Task: estimate the r2SCAN result for the Rh₅Sn (0 1 0) surface [C2/m] (slab thickness = 5.8 Å).
Answer: density of states within about 0.2 eV of the Fermi level 1.572 states/eV per atom

Task: estimate the HSE06 result for the TiRuCoGe (1 1 0) surface [F-43m] (slab thickness = 8.4 Å).
Answer: density of states within about 0.2 eV of the Fermi level 0.242 states/eV per atom, spin polarisation near the Fermi level 62.83 % and largest spin moment on one atom 1.550 μB

Task: estimate the HISS result for a film with its surfaces parallel to the (010) planes of NbW (thickness ≈ 11 Å, indexed as {100} in the underlying cubic cell, Re substituted for the outermost W).
Answer: density of states within about 0.2 eV of the Fermi level 0.631 states/eV per atom

Q: What does WC give for the Cu₂Al (0 0 1) surface [Cmcm] (slab thickness = 10.6 Å)?
A: The density of states within about 0.2 eV of the Fermi level is 0.278 states/eV per atom.

Q: What does PBEsol give for TiTa₄W₅ [P4/mmm]?
A: The density of states within about 0.2 eV of the Fermi level is 0.885 states/eV per atom.

Q: What does HSE06 give for a two-dimensional structure of MnSeF [P3m1] (2L)?
A: The density of states within about 0.2 eV of the Fermi level is 0.225 states/eV per atom, the spin polarisation near the Fermi level is 99.73 % and the largest spin moment on one atom is 4.189 μB.

Q: What does HSE06 give for a film with its surfaces parallel to the (10-10) planes of Y₄PdZn₂Al (thickness ≈ 7 Å, indexed as {211} in the underlying cubic cell, Ga substituted for the outermost Al)?
A: The density of states within about 0.2 eV of the Fermi level is 0.658 states/eV per atom.

Q: What does r2SCAN give for the C14 Laves phase ScTc₂ (10-10) surface [P6₃/mmc] (slab thickness = 13.5 Å)?
A: The density of states within about 0.2 eV of the Fermi level is 0.902 states/eV per atom.

Q: What does v2-sregTM give for the (11-20) surface of BaNiGe2 [R-3m] (8.1 Å film)?
A: The density of states within about 0.2 eV of the Fermi level is 0.660 states/eV per atom.

Task: estimate the PBEsol result for the Co₅Pd (10-10) surface [P-3m1] (slab thickness = 4.4 Å).
Answer: density of states within about 0.2 eV of the Fermi level 1.074 states/eV per atom, spin polarisation near the Fermi level -71.94 % and largest spin moment on one atom 1.936 μB

Q: What does PBEsol give for the W₄Mo₃ (11-20) surface [R3m] (slab thickness = 11.1 Å)?
A: The density of states within about 0.2 eV of the Fermi level is 0.764 states/eV per atom.

Task: estimate the TM result for the ScHf₂Si₂ (1 0 0) surface [P4/mbm] (slab thickness = 3.5 Å).
Answer: density of states within about 0.2 eV of the Fermi level 1.366 states/eV per atom

Task: estimate the HSE06 result for the (111) surface of Ni6In2N [Fm-3m] (17.3 Å film).
Answer: density of states within about 0.2 eV of the Fermi level 0.382 states/eV per atom

Task: estimate the HSE06 result for the (100) surface of HfTi2Ge2 [P4/mbm] (10.4 Å film).
Answer: density of states within about 0.2 eV of the Fermi level 0.626 states/eV per atom

Task: estimate the HSE06 result for a film with its surfaces parallel to the (010) planes of WSi₂C₃ (thickness ≈ 14 Å, indices referred to the ordered cell, Ge substituted for the outermost C).
Answer: density of states within about 0.2 eV of the Fermi level 0.221 states/eV per atom

Q: What does HSE06 give for the Hf₆GaBi₂ (10-10) surface [P-62m] (slab thickness = 6.6 Å)?
A: The density of states within about 0.2 eV of the Fermi level is 0.598 states/eV per atom.